Y2Co2In (Immm)
functional: r²SCAN
magnetization M: 0.40 μ_B/atom